Relaxed structures from a DFT study of C on O's site in a stack of amorphous HfO2 between TiN(001) electrodes

They can include metastable forms and reference structures, such as a clean host or a free molecule. Learned potentials proposed many of the starting structures, and made any amorphous part.

A periodic cell (CHf53N65O105Ti65), relaxed in r2SCAN:
289
Lattice="10.79 0 0 0 10.79 0 -0.3902 -0.1193 27.2244" pbc="T T T"
Ti 2.402 0.714 0.045
N 4.483 1.157 0.048
Ti 5.696 5.719 0.026
N 1.149 6.936 0.031
Ti 3.243 7.336 0.048
N 9.427 8.645 -0.002
N 0.325 0.311 0.056
Ti 6.539 1.67 0.063
N 8.63 1.987 0.07
Ti 10.698 2.306 0.087
Ti 8.165 4.066 0.072
Ti 1.624 4.922 0.054
N 7.778 6.148 0.051
Ti 9.856 6.554 0.079
Ti 7.324 8.133 0.066
Ti 0.75 9.037 0.099
Ti 4.875 9.88 0.073
Ti 9.075 10.773 0.114
N 2.405 0.735 2.129
Ti 4.479 1.149 2.123
N 6.548 1.577 2.137
N 10.704 2.393 2.131
Ti 2.002 2.797 2.091
N 4.06 3.23 2.087
Ti 6.124 3.633 2.094
N 8.203 4.062 2.126
Ti 10.296 4.478 2.089
N 1.576 4.876 2.11
Ti 3.628 5.306 2.078
N 5.712 5.715 2.093
Ti 7.784 6.137 2.143
N 9.865 6.544 2.143
Ti 1.155 6.945 2.142
N 3.231 7.371 2.109
Ti 5.314 7.793 2.128
N 7.374 8.213 2.12
Ti 9.448 8.608 2.08
Ti 2.82 9.45 2.053
N 4.885 9.868 2.134
Ti 6.947 10.31 2.069
N 9.041 10.706 2.149
Ti 0.327 0.331 2.159
Ti 8.628 1.989 2.156
N 0.742 9.034 2.151
N 4.474 1.158 4.243
Ti 10.699 2.402 4.241
N 1.987 2.812 4.219
Ti 4.054 3.237 4.205
N 6.134 3.644 4.225
Ti 8.204 4.056 4.194
N 10.281 4.472 4.237
Ti 1.584 4.884 4.205
N 3.641 5.3 4.221
Ti 5.706 5.713 4.225
N 7.796 6.129 4.246
N 1.155 6.961 4.225
Ti 3.228 7.384 4.219
N 5.309 7.793 4.212
Ti 7.393 8.218 4.237
N 9.458 8.622 4.239
Ti 0.74 9.046 4.237
N 2.82 9.455 4.23
Ti 4.893 9.865 4.234
N 6.965 10.285 4.23
N 0.329 0.325 4.262
Ti 2.405 0.729 4.255
Ti 6.553 1.564 4.265
N 8.624 1.988 4.267
Ti 9.872 6.545 4.264
Ti 9.038 10.696 4.273
N 2.393 0.76 6.349
Ti 1.96 2.815 6.342
N 4.06 3.23 6.327
Ti 6.158 3.64 6.349
N 5.726 5.717 6.309
Ti 1.136 6.959 6.304
N 3.234 7.377 6.303
Ti 5.335 7.803 6.294
N 7.4 8.208 6.331
N 0.741 9.045 6.341
N 4.897 9.878 6.339
Ti 0.328 0.338 6.366
Ti 4.465 1.186 6.387
N 6.555 1.567 6.355
Ti 8.622 2.01 6.376
N 10.693 2.403 6.383
N 8.21 4.049 6.391
Ti 10.278 4.474 6.359
N 1.562 4.887 6.364
Ti 3.657 5.273 6.378
Ti 7.808 6.099 6.365
N 9.874 6.541 6.365
Ti 9.479 8.615 6.378
Ti 2.812 9.473 6.403
Ti 6.97 10.282 6.373
N 9.043 10.703 6.379
Ti 3.233 7.357 8.266
Ti 2.358 0.775 8.402
Ti 6.538 1.531 8.4
N 1.973 2.833 8.45
Ti 4.033 3.304 8.402
N 6.104 3.638 8.378
Ti 5.7 5.748 8.363
Ti 9.966 6.513 8.442
N 1.173 6.982 8.412
N 5.316 7.811 8.393
Ti 7.391 8.261 8.376
Ti 0.731 9.011 8.386
Ti 4.95 9.808 8.379
Ti 9.053 10.679 8.433
N 0.345 0.327 8.528
N 4.452 1.178 8.539
Ti -0.055 2.469 8.497
N 10.291 4.47 8.458
Ti 1.541 4.903 8.495
N 3.636 5.35 8.532
N 7.805 6.123 8.503
N 9.502 8.619 8.537
N 2.841 9.426 8.529
N 6.971 10.261 8.523
N 8.595 1.961 8.617
Ti 8.168 3.981 8.682
O 5.679 5.861 10.436
O 10.558 2.267 10.488
O 7.654 8.28 10.477
O 0.779 9.225 10.52
O 2.471 0.576 10.612
O 6.526 1.22 10.591
O 4.078 3.357 10.605
O 1.662 5.208 10.576
Hf 7.621 6.154 10.612
O 9.854 6.567 10.595
Hf 2.86 9.239 10.646
O 4.788 10.039 10.638
O 9.099 10.659 10.648
Hf 4.452 1.427 10.691
C 7.994 4.033 10.691
Hf 3.752 5.345 10.722
Hf 8.505 1.994 10.937
Hf 0.427 0.55 11.196
O 3.41 7.389 11.185
Hf 9.723 8.557 11.181
Hf 6.727 9.915 11.326
O 7.481 3.525 11.99
Hf 0.514 5.648 12.14
O 5.706 8.516 12.578
O 7.703 6.263 12.701
O 8.325 9.098 12.669
O 1.314 1.356 12.817
O 9.572 1.632 12.778
O 4.166 1.656 12.771
O 4.203 5.425 12.817
O 10.472 7.456 12.792
O 2.631 9.302 12.831
O -0.106 9.962 12.779
O 6.953 0.336 12.997
O 1.884 4.005 13.049
O 10.022 4.402 13.023
Hf 3.956 7.493 13.272
O 1.843 6.612 13.519
Hf 3.774 3.61 13.692
Hf 7.909 4.562 13.721
Hf 8.987 -0.042 13.822
Hf 2.826 0.443 13.776
Hf 0.4 2.861 13.938
Hf 7.198 7.856 13.865
Hf 0.815 8.497 14.132
O 5.48 7.167 14.675
O 4.435 10.248 14.76
Hf 6.103 0.691 14.856
O 2.44 2.212 14.852
O 6.291 4.645 14.876
O 8.008 1.338 15.088
O 4.999 2.325 15.148
O 7.417 9.479 15.067
O 2.925 7.878 15.173
O 1.766 10.157 15.194
O 8.922 3.903 15.344
O 8.139 6.521 15.345
O 9.986 9.557 15.256
O -0.122 1.523 15.438
O 0.584 4.596 15.447
O 3.468 4.545 15.485
Hf 2.023 5.969 15.591
O 0.272 7.143 15.807
Hf 6.163 6.069 16.293
Hf 9.746 5.495 16.406
Hf 3.723 9.369 16.464
Hf 9.006 2.311 16.625
Hf 3.546 2.601 16.619
Hf 0.388 10.63 16.641
O 6.25 -0.025 16.796
Hf 8.023 9.589 17.021
O 3.28 0.656 17.078
O 4.792 7.716 17.107
O 9.3 0.422 17.32
O 7.37 2.42 17.701
O 10.187 3.645 17.683
O 7.634 5.254 17.665
O 2.085 6.353 17.67
O 1.952 9.28 17.714
O 4.989 5.12 17.753
O 7.261 7.873 17.907
O 2.36 3.583 17.984
O 10.107 9.114 17.996
O 1.001 1.09 18.115
O 4.943 2.476 18.053
O 10.025 6.399 18.272
Hf 0.775 7.722 18.511
O 4.475 9.85 18.474
Hf 5.962 0.811 18.72
Hf 6.383 3.842 18.702
Hf 3.278 5.216 18.943
O 7.609 10.433 18.899
Hf 5.374 8.068 19.037
Hf 2.668 0.098 19.058
Hf 0.674 2.877 19.114
Hf 8.291 6.511 19.407
Hf 9.536 10.378 19.664
O 9.728 1.598 19.778
O 3.78 7.029 19.92
O 6.815 2.119 20.107
O 6.353 6.594 20.082
O 0.722 10.058 20.112
O 4.427 0.987 20.193
O 4.689 4.213 20.222
O 7.637 4.535 20.217
O 8.65 8.461 20.209
O 1.956 1.641 20.411
O 2.059 4.367 20.396
O 1.134 7.092 20.379
O 10.344 3.815 20.547
O 5.954 9.333 20.591
O 3.057 9.634 20.757
Hf 8.536 2.806 20.872
O 9.355 6.241 21.198
Hf 3.428 2.849 21.494
Hf 0.435 5.36 21.505
Hf 5.734 5.362 21.692
Hf 2.78 7.639 21.763
Hf 4.719 10.427 21.808
O 9.072 10.606 21.79
Hf 1.522 -0.012 21.851
Hf 7.644 9.049 21.852
O 3.3 0.958 22.55
O 6.649 7.23 22.637
O 4.97 3.506 22.696
O 4.154 6.167 22.658
O 8.419 2.358 22.777
O 1.707 6.24 22.823
O 4.275 8.657 22.77
O 2.214 3.547 22.948
O 1.714 9.114 22.921
O 6.439 10.374 22.949
O 0.54 1.216 23.046
O 7.093 4.768 23.002
O 10.074 4.798 23.115
Hf 8.544 6.191 23.07
O 8.989 8.199 23.106
Hf 9.443 0.999 23.611
Hf 2.953 5.239 24.308
Hf 5.167 7.559 24.309
Hf 5.937 3.595 24.613
Hf 1.727 2.393 24.683
O 5.126 5.56 24.979
O 3.083 7.259 24.983
Hf 2.322 9.279 24.98
O 8.564 10.519 24.954
O 6.117 1.616 25.065
O 10.349 2.304 25.061
O 3.613 3.312 25.092
Hf 9.844 4.323 25.115
O 1.192 4.568 25.149
O 9.256 6.389 25.057
O 6.94 8.28 25.112
Hf 9.207 8.473 25.122
O 4.543 9.544 25.119
Hf 6.397 10.448 25.07
O 2.13 0.508 25.157
O 7.86 3.898 25.242
O 0.336 8.939 25.211
N 1.608 2.643 27.061
N 5.731 3.564 27.058
N 2.433 9.3 27.135
Ti 3.68 3.099 27.211
N 9.904 4.337 27.213
N 3.245 5.187 27.162
N 4.921 7.659 27.191
N 6.568 10.213 27.179

A periodic cell (CHf53N65O105Ti65), relaxed in r2SCAN:
289
Lattice="10.79 0 0 0 10.79 0 -0.3902 -0.1193 27.2244" pbc="T T T"
Ti 2.4 0.705 0.04
Ti 1.621 4.91 0.048
Ti 5.695 5.707 0.02
N 1.15 6.927 0.031
Ti 3.244 7.329 0.045
N 9.429 8.636 -0.002
N 0.325 0.301 0.059
N 4.481 1.148 0.055
Ti 6.535 1.66 0.059
N 8.627 1.977 0.068
Ti 10.701 2.299 0.079
Ti 8.165 4.055 0.063
N 7.774 6.139 0.051
Ti 9.854 6.547 0.074
Ti 7.32 8.124 0.063
Ti 0.757 9.026 0.098
Ti 4.872 9.87 0.072
Ti 9.073 10.764 0.112
N 2.401 0.723 2.13
Ti 4.474 1.136 2.129
N 6.543 1.564 2.134
N 10.703 2.38 2.12
Ti 2.002 2.786 2.094
N 4.055 3.218 2.089
Ti 6.115 3.619 2.088
N 8.199 4.05 2.111
Ti 10.296 4.47 2.083
N 1.573 4.864 2.109
Ti 3.623 5.295 2.085
N 5.708 5.703 2.091
Ti 7.783 6.125 2.146
N 9.863 6.532 2.14
Ti 1.153 6.933 2.141
N 3.228 7.358 2.112
Ti 5.309 7.779 2.132
N 7.37 8.2 2.119
Ti 9.445 8.593 2.079
Ti 2.818 9.437 2.058
N 4.882 9.855 2.136
Ti 6.942 10.298 2.068
N 9.037 10.692 2.146
Ti 0.325 0.317 2.16
Ti 8.624 1.977 2.159
N 0.739 9.021 2.152
N 4.467 1.141 4.245
Ti 10.693 2.384 4.224
N 1.979 2.797 4.223
Ti 4.047 3.222 4.216
N 6.128 3.629 4.218
Ti 8.201 4.042 4.177
N 10.277 4.456 4.229
Ti 1.579 4.866 4.208
N 3.635 5.285 4.221
Ti 5.699 5.699 4.23
N 7.791 6.113 4.24
N 1.15 6.945 4.229
Ti 3.221 7.369 4.228
N 5.303 7.778 4.216
Ti 7.387 8.205 4.237
N 9.452 8.607 4.241
Ti 0.732 9.03 4.243
N 2.813 9.44 4.235
Ti 4.888 9.849 4.245
N 6.959 10.269 4.233
N 0.321 0.309 4.263
Ti 2.398 0.715 4.265
Ti 6.545 1.546 4.262
N 8.62 1.97 4.251
Ti 9.868 6.532 4.262
Ti 9.03 10.675 4.261
Ti 8.613 1.992 6.338
Ti 1.945 2.793 6.347
N 4.049 3.212 6.332
Ti 6.154 3.62 6.337
N 8.205 4.032 6.344
Ti 10.268 4.45 6.35
N 5.718 5.699 6.314
Ti 7.804 6.077 6.341
Ti 1.128 6.94 6.314
N 3.226 7.359 6.314
Ti 5.325 7.787 6.3
N 7.392 8.184 6.343
N 0.731 9.027 6.349
N 4.888 9.859 6.348
Ti 0.314 0.324 6.369
N 2.38 0.74 6.361
Ti 4.45 1.163 6.383
N 6.544 1.547 6.356
N 10.682 2.382 6.386
N 1.554 4.867 6.37
Ti 3.645 5.258 6.371
N 9.868 6.52 6.366
Ti 9.469 8.592 6.381
Ti 2.801 9.455 6.407
Ti 6.963 10.265 6.38
N 9.033 10.683 6.389
Ti 3.225 7.329 8.287
Ti 2.333 0.773 8.418
Ti 6.554 1.517 8.406
Ti 4.035 3.283 8.401
N 6.102 3.611 8.363
N 10.289 4.442 8.438
Ti 5.716 5.725 8.371
Ti 9.941 6.486 8.448
N 1.16 6.96 8.417
N 5.31 7.789 8.392
Ti 7.396 8.226 8.399
Ti 0.711 8.992 8.395
Ti 4.939 9.789 8.391
N 0.318 0.315 8.537
N 4.44 1.165 8.542
N 8.582 1.934 8.488
N 1.95 2.812 8.457
Ti 1.525 4.867 8.515
N 3.635 5.322 8.529
N 7.799 6.092 8.488
N 9.492 8.594 8.534
N 2.827 9.405 8.533
N 6.96 10.233 8.546
Ti 9.026 10.679 8.473
Ti -0.11 2.427 8.564
Ti 8.185 3.945 8.682
O 5.685 5.813 10.395
O 7.654 8.184 10.449
O 10.42 2.243 10.503
O 0.757 9.221 10.513
O 2.44 0.569 10.611
O 6.492 1.222 10.578
O 4.072 3.33 10.58
C 8.136 4.009 10.592
O 1.666 5.163 10.569
O 9.848 6.512 10.586
O 4.778 10.019 10.618
Hf 4.429 1.401 10.712
Hf 3.765 5.327 10.738
Hf 7.659 5.992 10.699
Hf 2.833 9.238 10.665
O 9.026 10.621 10.687
O 3.388 7.368 11.122
Hf 0.321 0.565 11.224
Hf 9.727 8.487 11.176
Hf 8.249 2.105 11.33
Hf 6.749 9.832 11.274
Hf 0.543 5.571 12.177
O 5.703 8.454 12.529
O 7.644 6.144 12.739
O 8.347 8.959 12.652
O 1.326 1.355 12.796
O 4.215 1.628 12.787
O 4.243 5.412 12.801
O 10.526 7.396 12.779
O 2.661 9.281 12.822
O -0.093 9.898 12.802
O 7.015 0.205 12.93
O 9.637 1.544 12.86
O 7.109 2.755 13.001
O 10.04 4.318 13.035
O 1.915 3.998 13.059
Hf 3.972 7.482 13.276
O 1.89 6.592 13.532
Hf 3.831 3.608 13.717
Hf 7.819 4.377 13.735
Hf 2.825 0.429 13.759
Hf 8.981 10.616 13.81
Hf 7.189 7.777 13.855
Hf 0.435 2.835 13.965
Hf 0.845 8.462 14.144
Hf 6.141 0.836 14.703
O 5.449 7.193 14.695
O 4.478 10.343 14.733
O 2.475 2.201 14.837
O 6.312 4.748 15.005
O 7.393 9.421 15.016
O 8.087 1.139 15.187
O 5.013 2.412 15.168
O 2.936 7.914 15.171
O 1.773 10.163 15.181
O 9.967 9.584 15.317
O 8.901 3.902 15.382
O 8.17 6.648 15.442
O -0.052 1.573 15.532
O 3.458 4.547 15.489
O 0.578 4.633 15.459
Hf 2.038 5.981 15.614
O 0.295 7.175 15.787
Hf 9.721 5.541 16.394
Hf 6.213 6.181 16.361
Hf 3.791 9.432 16.442
Hf 9.04 2.315 16.642
Hf 3.542 2.626 16.621
O 6.214 0.018 16.716
Hf 0.424 10.644 16.657
Hf 8.005 9.663 16.931
O 3.296 0.68 17.084
O 4.798 7.774 17.119
O 9.349 0.436 17.425
O 7.361 2.435 17.664
O 10.192 3.64 17.715
O 7.682 5.282 17.704
O 2.111 6.384 17.683
O 1.998 9.305 17.717
O 5.024 5.198 17.802
O 7.262 7.913 17.883
O 2.366 3.616 17.99
O 10.152 9.12 17.988
O 1.033 1.103 18.143
O 4.935 2.538 18.056
O 10.06 6.425 18.268
Hf 0.808 7.757 18.525
O 4.51 9.897 18.484
Hf 5.96 0.843 18.657
Hf 6.408 3.865 18.693
Hf 3.299 5.242 18.948
O 7.571 10.439 18.864
Hf 5.402 8.108 19.044
Hf 2.687 0.115 19.059
Hf 0.684 2.897 19.124
Hf 8.317 6.546 19.396
Hf 9.534 10.4 19.581
O 9.754 1.613 19.814
O 3.806 7.053 19.938
O 6.838 2.141 20.074
O 6.388 6.642 20.094
O 0.716 10.052 20.115
O 4.446 1.021 20.204
O 4.701 4.231 20.235
O 7.629 4.563 20.245
O 8.668 8.504 20.194
O 1.966 1.647 20.431
O 2.073 4.378 20.407
O 1.156 7.105 20.395
O 10.346 3.842 20.555
O 5.962 9.344 20.62
O 3.066 9.652 20.765
Hf 8.541 2.822 20.874
O 9.37 6.273 21.196
Hf 3.446 2.853 21.477
Hf 0.449 5.379 21.498
Hf 5.761 5.381 21.675
Hf 1.513 -0.006 21.837
Hf 2.799 7.647 21.761
Hf 7.664 9.079 21.838
Hf 4.725 10.453 21.81
O 9.069 10.634 21.803
O 3.3 0.968 22.566
O 6.661 7.251 22.646
O 4.985 3.508 22.699
O 4.179 6.179 22.666
O 8.423 2.383 22.787
O 1.728 6.242 22.827
O 4.271 8.679 22.79
O 2.23 3.551 22.948
O 1.711 9.123 22.922
O 7.096 4.792 23.018
O 6.445 10.391 22.961
O 0.543 1.222 23.053
O 10.084 4.818 23.115
Hf 8.553 6.212 23.06
O 8.998 8.218 23.109
Hf 9.433 0.99 23.585
Hf 2.96 5.231 24.294
Hf 5.177 7.555 24.295
Hf 5.941 3.596 24.593
Hf 1.728 2.383 24.651
O 5.126 5.552 24.991
O 3.087 7.254 24.991
Hf 2.33 9.273 24.957
O 8.568 10.523 24.963
O 6.114 1.616 25.075
O 10.358 2.303 25.064
O 3.615 3.303 25.097
Hf 9.845 4.315 25.097
O 1.2 4.555 25.149
O 9.256 6.391 25.057
O 6.944 8.278 25.122
Hf 9.211 8.476 25.119
O 4.548 9.539 25.134
Hf 6.4 10.448 25.066
O 2.131 0.502 25.166
O 7.863 3.888 25.245
O 0.345 8.928 25.219
N 1.607 2.634 27.073
N 5.729 3.555 27.066
N 2.434 9.291 27.133
Ti 3.677 3.089 27.203
N 9.903 4.33 27.203
N 3.244 5.177 27.176
N 4.92 7.649 27.203
N 6.566 10.204 27.182

A periodic cell (CHf53N65O105Ti65), relaxed in r2SCAN:
289
Lattice="10.79 0 0 0 10.79 0 -0.3902 -0.1193 27.2244" pbc="T T T"
N 0.347 0.27 0.048
Ti 2.412 0.674 0.019
N 4.5 1.115 0.047
N 8.649 1.945 0.044
Ti 10.714 2.27 0.044
Ti 8.169 4.025 0.026
Ti 1.629 4.862 0.033
N 7.791 6.101 0.034
N 1.17 6.889 0.023
Ti 3.253 7.305 0.021
Ti 7.346 8.08 0.045
Ti 6.565 1.633 0.058
Ti 9.874 6.514 0.058
Ti 0.802 8.989 0.079
Ti 4.884 9.849 0.069
Ti 9.104 10.727 0.098
Ti 0.347 0.279 2.147
N 2.424 0.679 2.114
Ti 4.494 1.096 2.118
N 6.569 1.525 2.125
Ti 8.653 1.937 2.123
N 10.724 2.339 2.103
Ti 2.018 2.744 2.087
N 4.075 3.174 2.075
Ti 6.141 3.581 2.099
N 8.221 4.007 2.099
Ti 10.31 4.42 2.073
N 1.59 4.819 2.091
Ti 3.644 5.247 2.081
N 5.731 5.66 2.079
Ti 7.804 6.08 2.124
N 9.884 6.488 2.12
Ti 1.175 6.886 2.124
N 3.251 7.314 2.095
Ti 5.334 7.733 2.114
N 7.395 8.156 2.104
Ti 9.469 8.555 2.072
N 0.763 8.979 2.131
Ti 2.843 9.393 2.062
N 4.908 9.812 2.124
Ti 6.972 10.255 2.085
N 9.064 10.651 2.132
N 0.351 0.257 4.249
Ti 2.424 0.66 4.246
N 4.496 1.087 4.23
Ti 6.581 1.5 4.24
N 8.647 1.921 4.247
Ti 10.717 2.333 4.223
N 2.005 2.746 4.206
Ti 4.075 3.165 4.216
N 6.154 3.578 4.215
Ti 8.228 3.994 4.179
N 10.303 4.406 4.217
Ti 1.598 4.816 4.189
N 3.662 5.232 4.205
Ti 5.733 5.647 4.213
N 7.816 6.062 4.234
Ti 9.887 6.48 4.239
N 1.175 6.893 4.214
Ti 3.249 7.317 4.212
N 5.329 7.724 4.203
Ti 7.413 8.147 4.218
N 9.479 8.555 4.226
Ti 0.762 8.976 4.222
N 2.841 9.386 4.226
Ti 4.91 9.798 4.219
N 6.989 10.216 4.219
Ti 9.066 10.627 4.245
N 2.42 0.675 6.342
N 6.576 1.486 6.331
Ti 1.985 2.74 6.321
N 4.081 3.149 6.322
Ti 6.174 3.565 6.319
N 8.233 3.977 6.349
Ti 10.303 4.402 6.337
Ti 3.678 5.201 6.329
N 5.743 5.638 6.311
Ti 1.158 6.88 6.297
N 3.255 7.297 6.302
Ti 5.351 7.722 6.289
N 7.42 8.124 6.338
N 0.764 8.962 6.336
N 4.92 9.792 6.335
Ti 6.996 10.196 6.341
Ti 0.355 0.25 6.353
Ti 4.493 1.092 6.364
Ti 8.644 1.936 6.396
N -0.07 2.325 6.364
N 1.589 4.81 6.351
Ti 7.824 6.019 6.37
N 9.893 6.463 6.359
Ti 9.501 8.531 6.361
Ti 2.834 9.384 6.393
N 9.068 10.619 6.354
Ti 3.262 7.238 8.273
Ti 2.414 0.68 8.391
Ti 6.527 1.437 8.368
N 2.001 2.746 8.428
Ti 4.06 3.2 8.384
N 6.136 3.549 8.357
N 10.323 4.391 8.435
Ti 5.708 5.65 8.384
N 1.192 6.892 8.395
N 5.334 7.715 8.387
Ti 7.414 8.149 8.406
Ti 0.759 8.921 8.389
Ti 4.976 9.719 8.38
Ti 9.071 10.569 8.414
N 0.38 0.237 8.516
N 4.479 1.079 8.537
N 8.618 1.873 8.512
Ti -0.01 2.39 8.468
Ti 1.578 4.825 8.511
N 3.668 5.241 8.524
N 7.811 6.038 8.505
Ti 9.97 6.437 8.464
N 9.517 8.531 8.513
N 2.868 9.316 8.539
N 6.998 10.168 8.464
Ti 8.177 3.938 8.581
O 10.58 2.144 10.437
O 5.662 5.729 10.406
O 4.119 3.202 10.513
O 1.763 5.157 10.488
O 7.647 8.167 10.531
O 0.815 9.106 10.515
O 2.53 0.467 10.605
O 6.547 1.063 10.601
O 9.83 6.511 10.564
O 4.826 9.881 10.607
O 9.161 10.523 10.648
Hf 8.514 1.874 10.669
Hf 7.656 5.934 10.676
Hf 2.902 9.102 10.701
Hf 4.505 1.302 10.787
C 8.076 3.89 10.757
Hf 3.809 5.134 10.951
Hf 0.511 0.455 11.116
O 3.412 7.251 11.244
Hf 9.723 8.482 11.205
Hf 6.711 9.758 11.441
Hf 0.733 5.639 12.149
O 1.2 1.484 12.724
O 9.062 1.892 12.748
O 5.733 8.387 12.691
O 4.364 1.25 12.793
O 7.637 5.856 12.766
O 10.562 7.442 12.772
O 8.361 8.978 12.78
O 2.631 9.319 12.809
O -0.119 10.026 12.763
Hf 8.221 3.868 12.949
O 1.878 4.167 12.941
O 10.181 4.428 12.905
O 4.359 5.38 12.89
O 6.962 0.157 13.065
Hf 4.038 7.4 13.354
O 1.978 6.688 13.589
Hf 2.692 0.539 13.742
O 6.488 3.075 13.722
Hf 8.989 0.087 13.76
Hf 7.35 7.562 13.823
Hf 0.611 3.102 13.984
Hf 0.932 8.493 14.077
Hf 5.857 1.085 14.581
Hf 5.163 4.389 14.604
O 5.59 6.611 14.636
O 4.289 10.552 14.812
O 2.164 2.092 15.02
O 8.908 3.919 15.13
O 1.565 10.205 15.084
O 10.341 1.48 15.184
O 3.159 7.99 15.203
O 7.802 0.825 15.315
O 4.724 2.531 15.411
O 8.355 6.571 15.378
O 9.605 9.724 15.367
O 0.669 4.739 15.468
O 7.006 8.663 15.456
O 3.451 4.71 15.703
Hf 2.11 6.192 15.785
O 0.429 7.377 15.779
O 6.171 4.735 16.259
Hf 8.823 2.362 16.409
Hf 9.725 5.47 16.366
Hf 3.964 9.575 16.544
Hf 0.287 -0.054 16.583
Hf 6.547 6.72 16.565
O 5.947 -0.067 16.655
Hf 3.096 2.769 16.67
Hf 7.883 9.874 16.783
O 4.956 7.963 17.077
O 6.973 2.392 17.293
O 9.347 0.681 17.495
O 3.788 1.044 17.514
O 9.979 3.568 17.588
O 2.047 9.545 17.625
O 7.992 5.47 17.709
O 1.235 1.365 17.821
O 2.322 6.652 17.818
O 1.98 3.967 17.903
O 10.184 9.292 17.904
O 7.369 8.009 18.028
O 4.46 3.549 18.16
Hf 6.426 4.103 18.32
O 10.244 6.548 18.26
Hf 5.83 0.967 18.524
O 5.396 5.974 18.462
Hf 0.863 7.958 18.555
O 4.452 9.85 18.611
O 7.439 10.589 18.768
Hf 3.375 5.149 18.964
Hf 2.68 0.219 19.067
Hf 0.571 3.025 19.098
Hf 5.404 8.103 19.117
Hf 8.466 6.668 19.379
Hf 9.454 10.528 19.508
O 6.794 2.424 19.727
O 9.7 1.738 19.927
O 0.692 10.181 19.946
O 7.406 4.84 20.098
O 8.852 8.662 20.142
O 4.46 1.143 20.258
O 10.126 4.116 20.332
O 1.892 4.457 20.335
O 3.996 7.064 20.27
O 1.902 1.736 20.363
O 1.171 7.254 20.447
O 6.77 7.225 20.466
O 4.485 4.389 20.605
O 5.877 9.49 20.652
Hf 8.386 3.06 20.761
O 3.007 9.728 20.803
O 9.322 6.38 21.271
Hf 0.404 5.478 21.447
Hf 3.488 2.806 21.516
Hf 5.723 5.753 21.462
Hf 7.586 8.967 21.725
Hf 1.397 0.001 21.781
Hf 2.757 7.667 21.837
O 9.029 10.607 21.792
Hf 4.674 10.519 21.876
O 3.109 0.91 22.593
O 8.313 2.414 22.628
O 5.04 2.878 22.776
O 6.907 4.823 22.797
O 1.676 6.234 22.848
O 4.167 6.203 22.808
O 6.544 7.324 22.849
O 1.547 9.154 22.905
O 0.457 1.277 23.001
O 2.28 3.575 22.962
O 4.096 8.778 22.97
O 6.442 10.338 22.983
O 10.011 4.777 23.059
Hf 8.452 6.162 23.099
O 8.9 8.181 23.113
Hf 9.32 1.001 23.43
Hf 2.942 5.226 24.316
Hf 5.156 7.522 24.4
Hf 5.886 3.501 24.462
Hf 1.702 2.348 24.569
Hf 2.378 9.282 24.835
O 8.606 10.519 24.928
O 10.354 2.289 25.048
O 5.136 5.489 25.03
O 9.275 6.381 25.044
Hf 6.452 10.407 25.045
O 6.175 1.575 25.139
O 3.623 3.281 25.1
O 7.84 3.917 25.143
Hf 9.842 4.276 25.051
O 1.183 4.504 25.143
O 3.041 7.241 25.053
Hf 9.256 8.476 25.068
O 2.119 0.483 25.165
O 6.973 8.266 25.2
O 0.4 8.878 25.229
O 4.577 9.544 25.208
N 1.62 2.601 27.082
N 5.742 3.508 27.104
N 2.459 9.266 27.102
Ti 3.696 3.044 27.177
N 9.908 4.298 27.175
N 3.25 5.141 27.175
Ti 5.323 5.527 27.22
N 4.944 7.606 27.173
N 9.072 8.482 27.192
N 6.593 10.178 27.191
